Computed values

| Crystal | Space group | Case | Method | Remark | Result |
|---|---|---|---|---|---|
| N on O's site in amorphous InGaZnO4 of low density (4.75 g/cm³) | - | at an O site originally bonded to Ga at 1.84 Å, Ga at 2.02 Å, In at 2.25 Å, Zn at 2.35 Å, Fermi level at the conduction band minimum, against ½N2 and ½O2 | DFT-HSE06 | a learned potential made the glass; not checked against measurements, and a related check on crystals missed; one site in one model | energy required to form the defect in charge state +1 5.56 eV; energy required to form the defect in charge state -1 3.72 eV |
| clean (111) surface of platinum | - | reaction MoCp2H2 → MoH2(C5H5)* + C5H5* (MoCp2H2 = bis(cyclopentadienyl)dihydridomolybdenum), supercell area of 1.07 nm² | rev-vdW-DF2//r2SCAN+rVV10 | r2SCAN+rVV10 missed its lab check on barriers; a higher saddle may lie on the way; its electronic state is in doubt; the path was followed in a higher electronic state | E_TS relative to the separated reactants -2.44 eV |
| 3-layer MoS2 slab with the stacking sequence AbA BcB AbA | - | sites labeled bottom to top, uppercase for anions, external vertical field D/ε0, upward taken as positive, frozen geometry, potential in the vacuum above minus that below, external linear potential removed | r2SCAN+rVV10 | not checked against measurements | potential step under an external out-of-plane electric field of 2 V/nm 3079.4 mV |
| W | Im-3m | Fe on W's site | DFT-r2SCAN | the same calculation in PBEsol missed its lab check | diagonal component of the isotropic elastic dipole tensor, P_11 = P_22 = P_33 (positive for lattice expansion) -6.0 eV |